RPBE predicts that a tungsten atom occupying an aluminum lattice site in ZrAl3 (space group I4/mmm, #139) (Al site (4c) in the ZrAl3-type structure) (remark: not checked against measurements) has a formation energy relative to that of W's most stable site (extreme Al-rich limit, where a native defect costs no energy) of 2.23 eV, a formation energy relative to that of W's most stable site (extreme Zr-rich limit, where a native defect costs no energy) of 0.07 eV and a formation energy relative to that of W's most stable site (chemical potentials midway between their two extremes) of 0.60 eV.

RPBE predicts that a tungsten atom occupying an aluminum lattice site in Al3Ru2 (space group I4/mmm, #139) (aluminum site at Wyckoff position 4e) (remark: not checked against measurements) has a formation energy relative to that of W's most stable site (extreme Ru-rich limit, where a native defect costs no energy) of 0.50 eV, a formation energy relative to that of W's most stable site (extreme Al-rich limit, where a native defect costs no energy) of 0.50 eV and a formation energy relative to that of W's most stable site (chemical potentials midway between their two extremes) of 0.50 eV.